[hybrid DFT (HSE06)] AlGaInP3 (space group No. 186): calculated band gap Eg = 1.83 eV
[DFT (r2SCAN)] Al2BAs3 (space group I-4m2): calculated Eg^dir = 1.163 eV
[HISS+SOC] BeTe (space group No. 136), +1% strain applied along the [110] axis: calculated band gap Eg = 2.57 eV [observed: unstrained BeTe (F-43m): band gap 2.8 eV]
[DD-RSH-CAM] WCd2MgO6 (space group No. 146): calculated band gap Eg = 5.08 eV
[vdW-DF3-opt1] TiRuCN (space group I-4m2): enthalpy of formation = -0.44 eV per atom
[DFT (PBEsol)] AlGaCuTi (space group No. 47): lowest Γ-point phonon frequency excluding acoustic modes (imaginary reported as negative) = 136.9 1/cm, electron-phonon coupling constant λ = 0.192, 300 K electron mean free path = 12.47 nm
[hybrid DFT (HSE06)] AlLaGe (space group No. 187): lowest Γ-point phonon frequency excluding acoustic modes (imaginary reported as negative) = -37.92 1/cm
[DFT (r2SCAN)] Hf3Ge3N8 (space group No. 166), -1.5% biaxial strain parallel to (11-20): calculated band gap Eg = 1.75 eV
[DFT (PBEsol)] SnBaF6 (space group No. 166) (remark: without LO-TO splitting): highest optical phonon frequency at Γ = 565 1/cm
[r2SCAN+rVV10] ZrRuFePb (space group F-43m), on the lattice of ZrRuFeSn: net magnetic moment μ = 0.00 μB/atom
[hybrid DFT (HSE06)] Sc3Te2Se (space group No. 164), -4.5% strain applied along the [0001] axis (remark: without LO-TO splitting): highest optical phonon frequency at Γ = 244 1/cm
[WC] BaLuAgSe3 (space group Cmcm): average volume per atom = 25.6 A^3/atom